Q: What does LDA give for 1L PtSe2 on 1L HfSe2 in parallel orientation with AbC BcA registry (stacking listed bottom to top, anions in uppercase, layers strained to a common in-plane lattice constant) (remark: not checked against measurements)?
A: The E − E(AbC AbC) is 45.78 meV per unit cell, the interlayer separation measured between the facing planes of atoms is 2.992 angstrom, the electrostatic potential of the top vacuum region relative to the bottom one is -12.4 mV, the interlayer shear mode (SM) frequency for rigid layers is 10.4 cm-1 and the interlayer breathing frequency ω_LB in the rigid-layer model is 27.5 cm-1.

Task: estimate the HSE06-D3(BJ) on r2SCAN+rVV10 geometries result for a parallel bilayer of SnS2 in AbC BcA stacking (sites lettered from the bottom, anions in capitals) (remark: not checked against measurements; sensitive to the layer spacing, which this method didn't relax).
Answer: E − E(AbC AbC) 13.54 meV per unit cell

Q: What does LDA give for a parallel bilayer of PtSe2 in AbC BcA stacking (sites lettered from the bottom, anions in capitals) (remark: not checked against measurements)?
A: The E − E(AbC AbC) is 99.22 meV per unit cell, the interlayer separation measured between the facing planes of atoms is 2.949 angstrom, the interlayer shear mode (SM) frequency for rigid layers is 11.1 cm-1 and the interlayer breathing frequency ω_LB in the rigid-layer model is 28.1 cm-1.

Q: What does rev-vdW-DF2 give for 1L SnSe2 on 1L HfSe2 in parallel orientation with AbC BcA registry (stacking listed bottom to top, anions in uppercase, layers strained to a common in-plane lattice constant) (remark: not checked against measurements; sensitive to the choice of valence shells)?
A: The E − E(AbC AbC) is 20.28 meV per unit cell and the interlayer separation measured between the facing planes of atoms is 3.126 angstrom.

Q: What does HSE06-D3(BJ) on r2SCAN+rVV10 geometries give for a parallel bilayer of PtSe2 on SnS2 midway between AbC AbC and AbC BcA stacking (stacking listed bottom to top, anions in uppercase, layers strained to a common in-plane lattice constant) (remark: not checked against measurements; sensitive to the layer spacing, which this method didn't relax)?
A: The E − E(AbC AbC) is 32.21 meV per unit cell.

Q: What does r2SCAN+rVV10 give for a parallel bilayer of SnS2 on HfS2 with its upper layer shifted 5/6 of the cell's long diagonal from AbC CaB stacking (sites lettered from the bottom, anions in capitals, strained to a common lattice, AbC AbC is at 1/3) (remark: not checked against measurements)?
A: The E − E(AbC AbC) is 47.50 meV per unit cell, the interlayer separation measured between the facing planes of atoms is 3.428 angstrom and the electrostatic potential of the top vacuum region relative to the bottom one is 40.6 mV.

Q: What does LDA give for parallel bilayer HfS2 with AbC BcA stacking (sites labeled bottom to top, uppercase for anions and lowercase for cations) (remark: not checked against measurements)?
A: The E − E(AbC AbC) is 36.44 meV per unit cell, the interlayer separation measured between the facing planes of atoms is 2.988 angstrom, the interlayer shear mode (SM) frequency for rigid layers is 8.0 cm-1 and the interlayer breathing frequency ω_LB in the rigid-layer model is 30.6 cm-1.

Q: What does r2SCAN+rVV10 give for a parallel bilayer of SnSe2 on ZrSe2 with its upper layer shifted 7/12 of the cell's long diagonal from AbC CaB stacking (sites lettered from the bottom, anions in capitals, strained to a common lattice, AbC AbC is at 1/3) (remark: not checked against measurements)?
A: The E − E(AbC AbC) is 22.00 meV per unit cell, the interlayer separation measured between the facing planes of atoms is 3.237 angstrom and the electrostatic potential of the top vacuum region relative to the bottom one is -34.2 mV.